formula; symmetry; case; method; result
K4NaCl5 (potassium sodium chloride); C2/m, monoclinic; (001) biaxial strain, ε = +1%; DFT-PBE; "hole effective mass (harmonic mean over directions) 1.914 m₀; total energy per atom referenced to zero strain 0.100 meV atom⁻¹; average in-plane stress (σxx + σyy)/2 (tensile > 0) 0.334 GPa"
WMoTe4 (tungsten molybdenum telluride); P-6m2, hexagonal; -; GW (G₀W₀@PBE); computed minimum direct energy gap 1.299 eV